Q: What does GGA-PBE give for CsSn(CO3)F (space group P-6m2)?
A: The V/N is 18.2 Å3/atom.